First-principles data

CdPb4STe4 (#166), uniaxial strain ε = +1% along [1-100] | DFT (PBEsol) | E_strain 0.446 meV atom⁻¹ | applied uniaxial stress (σ > 0 for tension) 0.470 GPa
tetragonal silver indium sulfide, -4.5% (001) biaxial strain, out-of-plane dimension fixed | DFT-LDA | E_strain 48.23 meV atom⁻¹ | average in-plane stress (tensile positive) -8.126 GPa